Relaxed structures from a DFT study of Ir(Me-amd)(CO)2 adsorbed on Ir(111) precovered with 5.0 C2H5 per nm²

They can include metastable forms and reference structures, such as a clean host or a free molecule. Learned potentials proposed many of the starting structures, and made any amorphous part.

A slab (C22H49Ir151N2O2), relaxed in rev-vdW-DF2 with the first 100 atoms held:
226
Lattice="13.643 0 0 -6.8215 11.8152 0 0 0 32.5" pbc="T T F"
Ir 1.364 0.788 6
Ir 4.093 0.788 6
Ir 6.821 0.788 6
Ir 9.55 0.788 6
Ir 12.279 0.788 6
Ir 0 3.151 6
Ir 2.729 3.151 6
Ir 5.457 3.151 6
Ir 8.186 3.151 6
Ir 10.914 3.151 6
Ir -1.364 5.514 6
Ir 1.364 5.514 6
Ir 4.093 5.514 6
Ir 6.822 5.514 6
Ir 9.55 5.514 6
Ir -2.729 7.877 6
Ir 0 7.877 6
Ir 2.729 7.877 6
Ir 5.457 7.877 6
Ir 8.186 7.877 6
Ir -4.093 10.24 6
Ir -1.364 10.24 6
Ir 1.364 10.24 6
Ir 4.093 10.24 6
Ir 6.822 10.24 6
Ir 0 0 8.228
Ir 2.729 0 8.228
Ir 5.457 0 8.228
Ir 8.186 0 8.228
Ir 10.914 0 8.228
Ir -1.364 2.363 8.228
Ir 1.364 2.363 8.228
Ir 4.093 2.363 8.228
Ir 6.822 2.363 8.228
Ir 9.55 2.363 8.228
Ir -2.729 4.726 8.228
Ir 0 4.726 8.228
Ir 2.729 4.726 8.228
Ir 5.457 4.726 8.228
Ir 8.186 4.726 8.228
Ir -4.093 7.089 8.228
Ir -1.364 7.089 8.228
Ir 1.364 7.089 8.228
Ir 4.093 7.089 8.228
Ir 6.821 7.089 8.228
Ir -5.457 9.452 8.228
Ir -2.729 9.452 8.228
Ir 0 9.452 8.228
Ir 2.729 9.452 8.228
Ir 5.457 9.452 8.228
Ir 0 1.575 10.456
Ir 2.729 1.575 10.456
Ir 5.457 1.575 10.456
Ir 8.186 1.575 10.456
Ir 10.914 1.575 10.456
Ir -1.364 3.938 10.456
Ir 1.364 3.938 10.456
Ir 4.093 3.938 10.456
Ir 6.822 3.938 10.456
Ir 9.55 3.938 10.456
Ir -2.729 6.301 10.456
Ir 0 6.301 10.456
Ir 2.729 6.301 10.456
Ir 5.457 6.301 10.456
Ir 8.186 6.301 10.456
Ir -4.093 8.665 10.456
Ir -1.364 8.665 10.456
Ir 1.364 8.665 10.456
Ir 4.093 8.665 10.456
Ir 6.821 8.665 10.456
Ir -5.457 11.027 10.456
Ir -2.729 11.027 10.456
Ir 0 11.027 10.456
Ir 2.729 11.027 10.456
Ir 5.457 11.027 10.456
Ir 1.364 0.788 12.684
Ir 4.093 0.788 12.684
Ir 6.821 0.788 12.684
Ir 9.55 0.788 12.684
Ir 12.279 0.788 12.684
Ir 0 3.151 12.684
Ir 2.729 3.151 12.684
Ir 5.457 3.151 12.684
Ir 8.186 3.151 12.684
Ir 10.914 3.151 12.684
Ir -1.364 5.514 12.684
Ir 1.364 5.514 12.684
Ir 4.093 5.514 12.684
Ir 6.822 5.514 12.684
Ir 9.55 5.514 12.684
Ir -2.729 7.877 12.684
Ir 0 7.877 12.684
Ir 2.729 7.877 12.684
Ir 5.457 7.877 12.684
Ir 8.186 7.877 12.684
Ir -4.093 10.24 12.684
Ir -1.364 10.24 12.684
Ir 1.364 10.24 12.684
Ir 4.093 10.24 12.684
Ir 6.822 10.24 12.684
Ir -0.002 0.012 14.907
Ir 2.729 0.001 14.888
Ir 5.462 0.015 14.906
Ir -1.354 2.356 14.909
Ir 1.359 2.36 14.911
Ir 4.107 2.365 14.91
Ir 6.809 2.371 14.93
Ir 9.553 2.361 14.892
Ir -2.729 4.74 14.912
Ir 0.002 4.727 14.889
Ir 2.736 4.737 14.914
Ir 5.467 4.72 14.909
Ir 8.175 4.719 14.907
Ir -4.082 7.084 14.897
Ir -1.375 7.095 14.927
Ir 1.372 7.084 14.903
Ir 4.082 7.082 14.913
Ir 6.82 7.101 14.91
Ir -2.714 9.442 14.901
Ir -0.008 9.442 14.91
Ir 5.471 9.446 14.911
Ir 8.177 9.446 14.914
Ir 2.733 9.463 14.908
Ir 1.373 11.811 14.9
Ir 4.087 11.803 14.906
Ir 8.193 6.307 17.047
Ir 0.009 11.037 17.042
Ir 2.726 1.577 17.066
Ir 8.198 1.575 17.061
Ir 10.914 1.571 17.068
Ir -1.352 3.934 17.065
Ir 1.366 3.949 17.07
Ir 4.099 3.94 17.073
Ir 9.558 3.916 17.056
Ir -0.002 6.293 17.063
Ir 5.448 6.299 17.067
Ir -4.091 8.661 17.056
Ir 1.368 8.659 17.051
Ir 4.103 8.674 17.063
Ir -5.451 11.035 17.064
Ir -2.752 11.028 17.05
Ir 5.458 11.026 17.07
Ir 5.438 1.56 17.234
Ir 6.85 3.955 17.243
Ir -2.73 6.281 17.233
Ir 2.717 6.305 17.247
Ir -1.361 8.695 17.215
Ir 6.832 8.653 17.239
Ir 2.722 11.031 17.235
Ir 0.006 1.571 17.254
C 5.474 1.236 19.343
C -1.243 9.016 19.321
C 0.063 1.683 19.384
C 7.042 4.17 19.361
C -2.862 6.102 19.353
C 2.547 6.506 19.366
C 7.038 8.521 19.36
C 2.484 10.984 19.358
H 5.676 0.167 19.511
H -0.362 9.651 19.514
H -2.725 10.62 19.5
H 0.749 2.512 19.625
H 9.178 3.772 19.647
H -1.747 4.228 19.568
H 7.121 5.251 19.569
H 9.78 5.704 19.578
H 1.485 6.706 19.59
H 3.105 7.416 19.63
H 7.818 7.764 19.558
H 2.496 9.918 19.642
H 1.47 11.363 19.571
H 3.325 1.161 19.745
H 6.355 1.774 19.707
H -0.948 1.992 19.693
H 7.446 9.492 19.677
H 1.461 0.049 19.801
H 6.076 3.838 19.769
H -2.832 7.123 19.751
H -1.012 8.035 19.766
H 10.355 1.014 19.872
H 8.164 2.346 19.868
H 4.093 5.076 19.931
H -0.787 5.689 19.901
H 5.4 7.176 19.869
H 4.961 8.898 19.927
H -3.377 9.016 19.852
H 4.062 2.747 20.036
C 8.196 3.436 20.029
H 2.441 4.419 19.986
C -1.792 5.246 20.007
C -2.474 9.641 19.957
H 4.527 11.362 20.004
H 6.573 11.421 19.967
C 0.473 0.42 20.124
C 4.237 1.665 20.112
C 5.774 8.181 20.128
C 3.046 5.321 20.172
C 3.515 11.763 20.156
H -2.304 9.818 21.034
H 8.185 3.612 21.123
H -1.995 5.119 21.086
H 0.53 0.614 21.213
H 4.35 1.411 21.184
H 5.965 8.196 21.218
H 3.286 11.704 21.238
H 3.002 5.548 21.255
H 0.562 5.036 21.915
O 3.171 8.448 22.32
O 0.144 11.566 22.263
C 2.02 8.524 22.444
C 0.192 10.421 22.443
Ir 0.191 8.589 22.708
C 0.337 5.308 22.961
H 10.135 5.951 22.975
N -0.306 6.593 23.043
H -3.906 8.403 23.003
N -1.804 8.165 23.132
H -2.965 9.89 23.229
C -1.593 6.851 23.28
H -0.28 4.507 23.396
H 1.292 5.333 23.509
C -3.026 8.832 23.514
H -2.299 4.847 23.68
C -2.659 5.881 23.672
H -3.206 8.791 24.604
H -3.041 6.127 24.676

A slab (C22H49Ir151N2O2), relaxed in rev-vdW-DF2 with the first 100 atoms held:
226
Lattice="13.643 0 0 -6.8215 11.8152 0 0 0 32.5" pbc="T T F"
Ir 1.364 0.788 6
Ir 4.093 0.788 6
Ir 6.821 0.788 6
Ir 9.55 0.788 6
Ir 12.279 0.788 6
Ir 0 3.151 6
Ir 2.729 3.151 6
Ir 5.457 3.151 6
Ir 8.186 3.151 6
Ir 10.914 3.151 6
Ir -1.364 5.514 6
Ir 1.364 5.514 6
Ir 4.093 5.514 6
Ir 6.822 5.514 6
Ir 9.55 5.514 6
Ir -2.729 7.877 6
Ir 0 7.877 6
Ir 2.729 7.877 6
Ir 5.457 7.877 6
Ir 8.186 7.877 6
Ir -4.093 10.24 6
Ir -1.364 10.24 6
Ir 1.364 10.24 6
Ir 4.093 10.24 6
Ir 6.822 10.24 6
Ir 0 0 8.228
Ir 2.729 0 8.228
Ir 5.457 0 8.228
Ir 8.186 0 8.228
Ir 10.914 0 8.228
Ir -1.364 2.363 8.228
Ir 1.364 2.363 8.228
Ir 4.093 2.363 8.228
Ir 6.822 2.363 8.228
Ir 9.55 2.363 8.228
Ir -2.729 4.726 8.228
Ir 0 4.726 8.228
Ir 2.729 4.726 8.228
Ir 5.457 4.726 8.228
Ir 8.186 4.726 8.228
Ir -4.093 7.089 8.228
Ir -1.364 7.089 8.228
Ir 1.364 7.089 8.228
Ir 4.093 7.089 8.228
Ir 6.821 7.089 8.228
Ir -5.457 9.452 8.228
Ir -2.729 9.452 8.228
Ir 0 9.452 8.228
Ir 2.729 9.452 8.228
Ir 5.457 9.452 8.228
Ir 0 1.575 10.456
Ir 2.729 1.575 10.456
Ir 5.457 1.575 10.456
Ir 8.186 1.575 10.456
Ir 10.914 1.575 10.456
Ir -1.364 3.938 10.456
Ir 1.364 3.938 10.456
Ir 4.093 3.938 10.456
Ir 6.822 3.938 10.456
Ir 9.55 3.938 10.456
Ir -2.729 6.301 10.456
Ir 0 6.301 10.456
Ir 2.729 6.301 10.456
Ir 5.457 6.301 10.456
Ir 8.186 6.301 10.456
Ir -4.093 8.665 10.456
Ir -1.364 8.665 10.456
Ir 1.364 8.665 10.456
Ir 4.093 8.665 10.456
Ir 6.821 8.665 10.456
Ir -5.457 11.027 10.456
Ir -2.729 11.027 10.456
Ir 0 11.027 10.456
Ir 2.729 11.027 10.456
Ir 5.457 11.027 10.456
Ir 1.364 0.788 12.684
Ir 4.093 0.788 12.684
Ir 6.821 0.788 12.684
Ir 9.55 0.788 12.684
Ir 12.279 0.788 12.684
Ir 0 3.151 12.684
Ir 2.729 3.151 12.684
Ir 5.457 3.151 12.684
Ir 8.186 3.151 12.684
Ir 10.914 3.151 12.684
Ir -1.364 5.514 12.684
Ir 1.364 5.514 12.684
Ir 4.093 5.514 12.684
Ir 6.822 5.514 12.684
Ir 9.55 5.514 12.684
Ir -2.729 7.877 12.684
Ir 0 7.877 12.684
Ir 2.729 7.877 12.684
Ir 5.457 7.877 12.684
Ir 8.186 7.877 12.684
Ir -4.093 10.24 12.684
Ir -1.364 10.24 12.684
Ir 1.364 10.24 12.684
Ir 4.093 10.24 12.684
Ir 6.822 10.24 12.684
Ir 0.024 0.003 14.911
Ir 2.719 0.009 14.924
Ir 5.46 -0.001 14.882
Ir 8.184 0.002 14.903
Ir 10.921 0.003 14.881
Ir -1.344 2.373 14.907
Ir 1.372 2.36 14.929
Ir 4.087 2.366 14.909
Ir 6.837 2.377 14.926
Ir 9.538 2.358 14.901
Ir 0 4.724 14.914
Ir 2.701 4.718 14.941
Ir 5.465 4.724 14.908
Ir 8.174 4.728 14.927
Ir 10.901 4.728 14.872
Ir -1.357 7.098 14.899
Ir 1.37 7.1 14.903
Ir 4.095 7.103 14.911
Ir 6.836 7.084 14.89
Ir 9.541 7.082 14.903
Ir -2.717 9.449 14.899
Ir 0.004 9.434 14.928
Ir 2.73 9.437 14.924
Ir 5.453 9.448 14.903
Ir -5.454 9.474 14.905
Ir 5.489 1.551 17.043
Ir 4.108 3.971 17.05
Ir -2.712 6.265 17.029
Ir -4.1 8.682 17.04
Ir 6.844 8.652 17.044
Ir 2.751 11.025 17.038
Ir 5.462 11.058 17.044
Ir 0.004 1.596 17.126
Ir 10.927 1.574 17.059
Ir -1.392 3.943 17.136
Ir 9.569 3.92 17.053
Ir 0.002 6.334 17.068
Ir 2.754 6.343 17.078
Ir 5.479 6.319 17.058
Ir -2.723 11.016 17.058
Ir -0.017 11.032 17.057
Ir 8.207 1.534 17.231
Ir 2.817 1.574 17.2
Ir 6.791 3.944 17.236
Ir 8.22 6.297 17.215
Ir -1.408 8.647 17.217
Ir 1.365 8.673 17.214
Ir -5.466 11.021 17.215
Ir 1.366 3.982 17.348
Ir 4.138 8.682 17.253
H 9.53 0.582 19.283
C 8.64 1.227 19.306
C 3.267 1.906 19.26
H 3.64 2.937 19.345
Ir -0.247 2.975 19.349
C 6.503 3.626 19.333
C 1.397 4.29 19.266
C 8.474 6.298 19.325
C -1.823 8.321 19.294
C 1.262 9.022 19.309
C 4.529 8.988 19.335
C -5.746 11.047 19.327
H 6.182 2.578 19.371
H -2.703 7.661 19.352
H 5.278 9.792 19.423
H 0.275 9.45 19.488
H 1.977 9.825 19.534
H 6.919 11.52 19.492
H 5.041 0.665 19.607
H 2.245 1.925 19.648
H 9.392 4.323 19.61
H 8.699 7.333 19.608
H 8.987 2.202 19.681
H 4.586 4.67 19.673
H -3.104 5.656 19.657
H 7.48 6.061 19.717
H -0.972 7.731 19.654
H 7.244 9.002 19.69
H -4.99 11.743 19.701
H 7.511 3.661 19.767
H 5.963 7.412 19.752
H 3.601 9.388 19.756
H -2.907 10.126 19.765
H 0.284 11.568 19.786
H 11.532 0.111 19.855
C 9.51 5.376 19.933
H 0.745 7.024 19.983
H -4.682 9.274 20.011
C 4.126 1 20.115
H 4.289 6.942 20.059
H 2.462 7.361 20.059
C 4.995 7.779 20.12
C 7.967 9.735 20.077
C 5.542 4.452 20.174
O 1.962 4.821 20.166
C 1.477 7.815 20.194
C -2.08 9.53 20.17
C 7.635 0.596 20.255
N 11.698 2.141 20.317
H -1.217 10.201 20.261
H 3.586 0.1 20.432
H 5.965 5.414 20.481
H 6.884 1.305 20.621
C 11.52 0.763 20.74
C 0.637 2.115 20.772
N -1.275 4.128 20.901
H 4.426 1.536 21.035
H 9.436 5.4 21.038
H 8.159 0.189 21.142
H 5.301 3.899 21.102
H -1.426 6.22 21.061
H 10.551 0.634 21.247
C 11.546 3.151 21.209
H 5.121 8.037 21.191
H -2.36 9.212 21.193
H 7.741 9.891 21.151
H 1.373 8.095 21.262
H 12.313 0.423 21.434
C -1.053 5.351 21.627
O 0.995 1.66 21.778
H 0.028 5.49 21.779
H 9.64 2.664 22.055
C 10.608 3.078 22.372
H -1.541 5.34 22.614
H 10.435 4.065 22.814
H 11.018 2.416 23.151

A slab (C22H49Ir151N2O2), relaxed in rev-vdW-DF2 with the first 100 atoms held:
226
Lattice="13.643 0 0 -6.8215 11.8152 0 0 0 32.5" pbc="T T F"
Ir 1.364 0.788 6
Ir 4.093 0.788 6
Ir 6.821 0.788 6
Ir 9.55 0.788 6
Ir 12.279 0.788 6
Ir 0 3.151 6
Ir 2.729 3.151 6
Ir 5.457 3.151 6
Ir 8.186 3.151 6
Ir 10.914 3.151 6
Ir -1.364 5.514 6
Ir 1.364 5.514 6
Ir 4.093 5.514 6
Ir 6.822 5.514 6
Ir 9.55 5.514 6
Ir -2.729 7.877 6
Ir 0 7.877 6
Ir 2.729 7.877 6
Ir 5.457 7.877 6
Ir 8.186 7.877 6
Ir -4.093 10.24 6
Ir -1.364 10.24 6
Ir 1.364 10.24 6
Ir 4.093 10.24 6
Ir 6.822 10.24 6
Ir 0 0 8.228
Ir 2.729 0 8.228
Ir 5.457 0 8.228
Ir 8.186 0 8.228
Ir 10.914 0 8.228
Ir -1.364 2.363 8.228
Ir 1.364 2.363 8.228
Ir 4.093 2.363 8.228
Ir 6.822 2.363 8.228
Ir 9.55 2.363 8.228
Ir -2.729 4.726 8.228
Ir 0 4.726 8.228
Ir 2.729 4.726 8.228
Ir 5.457 4.726 8.228
Ir 8.186 4.726 8.228
Ir -4.093 7.089 8.228
Ir -1.364 7.089 8.228
Ir 1.364 7.089 8.228
Ir 4.093 7.089 8.228
Ir 6.821 7.089 8.228
Ir -5.457 9.452 8.228
Ir -2.729 9.452 8.228
Ir 0 9.452 8.228
Ir 2.729 9.452 8.228
Ir 5.457 9.452 8.228
Ir 0 1.575 10.456
Ir 2.729 1.575 10.456
Ir 5.457 1.575 10.456
Ir 8.186 1.575 10.456
Ir 10.914 1.575 10.456
Ir -1.364 3.938 10.456
Ir 1.364 3.938 10.456
Ir 4.093 3.938 10.456
Ir 6.822 3.938 10.456
Ir 9.55 3.938 10.456
Ir -2.729 6.301 10.456
Ir 0 6.301 10.456
Ir 2.729 6.301 10.456
Ir 5.457 6.301 10.456
Ir 8.186 6.301 10.456
Ir -4.093 8.665 10.456
Ir -1.364 8.665 10.456
Ir 1.364 8.665 10.456
Ir 4.093 8.665 10.456
Ir 6.821 8.665 10.456
Ir -5.457 11.027 10.456
Ir -2.729 11.027 10.456
Ir 0 11.027 10.456
Ir 2.729 11.027 10.456
Ir 5.457 11.027 10.456
Ir 1.364 0.788 12.684
Ir 4.093 0.788 12.684
Ir 6.821 0.788 12.684
Ir 9.55 0.788 12.684
Ir 12.279 0.788 12.684
Ir 0 3.151 12.684
Ir 2.729 3.151 12.684
Ir 5.457 3.151 12.684
Ir 8.186 3.151 12.684
Ir 10.914 3.151 12.684
Ir -1.364 5.514 12.684
Ir 1.364 5.514 12.684
Ir 4.093 5.514 12.684
Ir 6.822 5.514 12.684
Ir 9.55 5.514 12.684
Ir -2.729 7.877 12.684
Ir 0 7.877 12.684
Ir 2.729 7.877 12.684
Ir 5.457 7.877 12.684
Ir 8.186 7.877 12.684
Ir -4.093 10.24 12.684
Ir -1.364 10.24 12.684
Ir 1.364 10.24 12.684
Ir 4.093 10.24 12.684
Ir 6.822 10.24 12.684
Ir 0.007 0.005 14.895
Ir 2.74 0.003 14.887
Ir 5.47 0.01 14.921
Ir 1.355 2.377 14.925
Ir 4.109 2.361 14.895
Ir 6.821 2.354 14.898
Ir 9.556 2.371 14.917
Ir 12.282 2.351 14.916
Ir 0.003 4.718 14.901
Ir 2.716 4.723 14.906
Ir 5.458 4.744 14.902
Ir 8.198 4.72 14.901
Ir 10.902 4.721 14.926
Ir -4.086 7.077 14.894
Ir -1.36 7.077 14.917
Ir 1.366 7.115 14.913
Ir 4.105 7.088 14.895
Ir 6.813 7.096 14.932
Ir 5.472 9.436 14.895
Ir 8.182 9.436 14.909
Ir -2.72 9.453 14.893
Ir 0.001 9.452 14.906
Ir 2.713 9.452 14.94
Ir 1.369 11.797 14.923
Ir 4.088 11.799 14.891
Ir 2.748 1.586 17.047
Ir 8.163 1.555 17.046
Ir -1.368 3.914 17.048
Ir 6.799 3.96 17.036
Ir 2.75 6.313 17.041
Ir -5.426 11.023 17.044
Ir 5.513 10.998 17.026
Ir 10.967 1.57 17.076
Ir 4.079 3.933 17.052
Ir -0.005 6.298 17.051
Ir 8.192 6.29 17.061
Ir -1.392 8.649 17.117
Ir -4.063 8.658 17.054
Ir 4.125 8.658 17.06
Ir -2.741 11.038 17.061
Ir -0.01 11.018 17.147
Ir 5.462 1.587 17.215
Ir 9.521 3.916 17.232
Ir 1.356 3.978 17.241
Ir -2.739 6.285 17.18
Ir 5.45 6.287 17.238
Ir 6.847 8.676 17.247
Ir 2.783 11.066 17.19
Ir 0.036 1.554 17.256
Ir 1.39 8.678 17.367
H 10.783 1.112 18.92
C 3.62 11.805 18.985
H 8.562 2.298 19.12
C 8.991 3.333 19.225
C 0.762 4.59 19.212
H 0.466 5.673 19.185
H 4.585 11.294 19.163
C 0.55 1.181 19.312
C 5.59 1.664 19.338
C -2.542 6.191 19.278
C 5.082 6.232 19.34
C 1.584 8.569 19.284
H 0.823 0.11 19.376
H -0.184 4.056 19.409
C 7.136 8.78 19.363
Ir -0.298 9.541 19.368
H 1.492 1.732 19.453
H 8.126 3.948 19.512
H -2.251 5.159 19.513
H 4.067 5.825 19.451
H -1.697 6.841 19.522
H 8.127 9.236 19.519
H 5.697 0.618 19.648
H 6.53 2.173 19.599
H -3.273 11.355 19.55
H 4.262 3.355 19.696
H 8.981 6.048 19.743
H 5.018 7.278 19.663
H 7.22 7.731 19.668
H 3.488 1.777 19.875
H 6.119 4.398 19.902
H -3.988 7.683 19.885
C 4.428 2.324 20.047
H 5.072 9.209 20.007
H 10.958 2.857 20.07
C -3.771 6.618 20.05
H 6.184 10.595 20.096
H 8.685 0.48 20.162
C 6.043 5.449 20.214
H 7.057 5.871 20.206
O 2.272 8.187 20.176
C 6.112 9.506 20.221
H 2.605 5.052 20.289
N -2.204 9.744 20.328
C 2.811 11.754 20.262
H 12.326 0.92 20.435
C 9.994 3.285 20.368
C 1.722 4.406 20.376
C -0.397 1.517 20.453
H -0.682 2.577 20.47
H 2.064 3.369 20.467
H 2.606 10.706 20.517
C -3.1 10.859 20.521
H 10.181 4.279 20.788
C 0.185 10.666 20.796
H -4.081 10.505 20.884
N -0.871 8.177 21.025
H 10.194 0.377 21.106
H 4.603 2.368 21.141
H -3.638 6.458 21.139
H 9.587 2.666 21.188
H -2.713 11.608 21.237
H 1.212 4.667 21.321
H 5.691 5.459 21.264
C -1.974 8.846 21.298
H 6.298 9.289 21.291
H 0.107 1.304 21.415
H 0.811 7.123 21.637
H -0.699 6.182 21.678
O 0.207 11.297 21.769
C -0.26 7.18 21.868
H -3.883 8.768 22.282
C -2.814 8.712 22.528
H -0.363 7.414 22.941
H -2.624 7.761 23.039
H -2.588 9.535 23.226

A slab (C22H49Ir151N2O2), relaxed in rev-vdW-DF2 with the first 100 atoms held:
226
Lattice="13.643 0 0 -6.8215 11.8152 0 0 0 32.5" pbc="T T F"
Ir 1.364 0.788 6
Ir 4.093 0.788 6
Ir 6.821 0.788 6
Ir 9.55 0.788 6
Ir 12.279 0.788 6
Ir 0 3.151 6
Ir 2.729 3.151 6
Ir 5.457 3.151 6
Ir 8.186 3.151 6
Ir 10.914 3.151 6
Ir -1.364 5.514 6
Ir 1.364 5.514 6
Ir 4.093 5.514 6
Ir 6.822 5.514 6
Ir 9.55 5.514 6
Ir -2.729 7.877 6
Ir 0 7.877 6
Ir 2.729 7.877 6
Ir 5.457 7.877 6
Ir 8.186 7.877 6
Ir -4.093 10.24 6
Ir -1.364 10.24 6
Ir 1.364 10.24 6
Ir 4.093 10.24 6
Ir 6.822 10.24 6
Ir 0 0 8.228
Ir 2.729 0 8.228
Ir 5.457 0 8.228
Ir 8.186 0 8.228
Ir 10.914 0 8.228
Ir -1.364 2.363 8.228
Ir 1.364 2.363 8.228
Ir 4.093 2.363 8.228
Ir 6.822 2.363 8.228
Ir 9.55 2.363 8.228
Ir -2.729 4.726 8.228
Ir 0 4.726 8.228
Ir 2.729 4.726 8.228
Ir 5.457 4.726 8.228
Ir 8.186 4.726 8.228
Ir -4.093 7.089 8.228
Ir -1.364 7.089 8.228
Ir 1.364 7.089 8.228
Ir 4.093 7.089 8.228
Ir 6.821 7.089 8.228
Ir -5.457 9.452 8.228
Ir -2.729 9.452 8.228
Ir 0 9.452 8.228
Ir 2.729 9.452 8.228
Ir 5.457 9.452 8.228
Ir 0 1.575 10.456
Ir 2.729 1.575 10.456
Ir 5.457 1.575 10.456
Ir 8.186 1.575 10.456
Ir 10.914 1.575 10.456
Ir -1.364 3.938 10.456
Ir 1.364 3.938 10.456
Ir 4.093 3.938 10.456
Ir 6.822 3.938 10.456
Ir 9.55 3.938 10.456
Ir -2.729 6.301 10.456
Ir 0 6.301 10.456
Ir 2.729 6.301 10.456
Ir 5.457 6.301 10.456
Ir 8.186 6.301 10.456
Ir -4.093 8.665 10.456
Ir -1.364 8.665 10.456
Ir 1.364 8.665 10.456
Ir 4.093 8.665 10.456
Ir 6.821 8.665 10.456
Ir -5.457 11.027 10.456
Ir -2.729 11.027 10.456
Ir 0 11.027 10.456
Ir 2.729 11.027 10.456
Ir 5.457 11.027 10.456
Ir 1.364 0.788 12.684
Ir 4.093 0.788 12.684
Ir 6.821 0.788 12.684
Ir 9.55 0.788 12.684
Ir 12.279 0.788 12.684
Ir 0 3.151 12.684
Ir 2.729 3.151 12.684
Ir 5.457 3.151 12.684
Ir 8.186 3.151 12.684
Ir 10.914 3.151 12.684
Ir -1.364 5.514 12.684
Ir 1.364 5.514 12.684
Ir 4.093 5.514 12.684
Ir 6.822 5.514 12.684
Ir 9.55 5.514 12.684
Ir -2.729 7.877 12.684
Ir 0 7.877 12.684
Ir 2.729 7.877 12.684
Ir 5.457 7.877 12.684
Ir 8.186 7.877 12.684
Ir -4.093 10.24 12.684
Ir -1.364 10.24 12.684
Ir 1.364 10.24 12.684
Ir 4.093 10.24 12.684
Ir 6.822 10.24 12.684
Ir -0.002 0.011 14.906
Ir 2.729 0.001 14.888
Ir 5.462 0.015 14.906
Ir -1.353 2.355 14.908
Ir 1.359 2.36 14.91
Ir 4.107 2.365 14.911
Ir 6.81 2.371 14.928
Ir 9.552 2.361 14.893
Ir -2.728 4.739 14.912
Ir 0.002 4.727 14.888
Ir 2.735 4.737 14.914
Ir 5.467 4.72 14.909
Ir 8.175 4.719 14.906
Ir -4.081 7.084 14.899
Ir -1.376 7.097 14.929
Ir 1.372 7.084 14.905
Ir 4.083 7.082 14.911
Ir 6.82 7.101 14.911
Ir -2.714 9.442 14.9
Ir -0.009 9.443 14.911
Ir 5.471 9.445 14.911
Ir 8.177 9.445 14.915
Ir 2.732 9.461 14.906
Ir 1.372 11.811 14.901
Ir 4.087 11.803 14.905
Ir 8.193 6.305 17.048
Ir 0.007 11.037 17.046
Ir 2.725 1.576 17.065
Ir 8.195 1.574 17.061
Ir 10.915 1.573 17.064
Ir -1.351 3.933 17.065
Ir 1.365 3.947 17.069
Ir 4.098 3.943 17.073
Ir 9.557 3.915 17.056
Ir -0.004 6.291 17.062
Ir 5.446 6.298 17.069
Ir -4.087 8.661 17.058
Ir 1.367 8.662 17.051
Ir 4.102 8.673 17.062
Ir -5.449 11.034 17.064
Ir -2.75 11.026 17.05
Ir 5.461 11.024 17.069
Ir 5.437 1.56 17.23
Ir 6.849 3.955 17.242
Ir -2.729 6.274 17.238
Ir 2.715 6.308 17.249
Ir -1.363 8.697 17.224
Ir 6.831 8.652 17.238
Ir 2.72 11.029 17.221
Ir 0.006 1.567 17.257
C 5.415 1.254 19.343
C -1.242 8.963 19.34
C 2.542 11.015 19.347
C 0.071 1.669 19.388
C 7.031 4.165 19.362
C -2.86 6.068 19.357
C 2.487 6.519 19.363
C 7.058 8.526 19.355
H 5.585 0.182 19.525
H 7.817 7.749 19.55
H 0.748 2.504 19.629
H -1.767 4.19 19.622
H 7.13 5.243 19.572
H 9.785 5.661 19.574
H 1.439 6.81 19.55
H -0.372 9.608 19.555
H 1.526 11.37 19.595
H 3.253 1.25 19.653
H 6.298 1.776 19.724
H -0.942 1.968 19.701
H 9.158 3.738 19.674
H 3.113 7.378 19.651
H -0.996 7.966 19.736
H 7.498 9.485 19.665
H 2.594 9.959 19.662
H -2.698 10.565 19.673
H 1.487 0.047 19.801
H 10.386 1.088 19.752
H 6.055 3.851 19.764
H -2.844 7.088 19.754
H -3.393 8.947 19.803
H 8.124 2.321 19.857
H 2.227 4.419 19.89
H -0.779 5.645 19.889
H 5.392 7.229 19.898
H 4.601 11.466 19.875
H 4.027 2.812 19.971
C 8.167 3.409 20.036
H 3.9 5.008 20.047
C -1.789 5.222 20.024
H 5.002 8.965 19.965
C -2.482 9.535 20.012
H 6.607 11.403 19.979
C 10.408 0.029 20.07
C 0.498 0.412 20.128
C 4.164 1.725 20.06
C 5.799 8.223 20.148
C 2.842 5.288 20.178
H 4.216 1.47 21.135
H 8.143 3.572 21.132
H -1.975 5.149 21.112
H -2.353 9.571 21.11
H 0.566 0.612 21.216
H 6.027 8.23 21.231
H 3.406 11.812 21.158
H 2.67 5.473 21.255
H 3.595 7.605 22.006
O -0.514 7.452 22.408
C 0.053 8.441 22.617
H 5.389 11.026 22.612
H 9.191 1.451 22.692
C -0.47 11.034 22.907
O -1.389 11.743 22.885
Ir 1.037 9.964 22.991
C 3.602 7.928 23.061
N 2.953 9.202 23.221
H 4.649 7.951 23.4
C 3.515 10.396 23.431
N 2.542 11.315 23.465
C 9.514 0.925 23.608
H 3.072 7.163 23.649
C 4.977 10.671 23.571
H 10.557 1.212 23.807
H 5.527 9.77 23.864
H 5.159 11.451 24.322
H 8.891 1.295 24.438
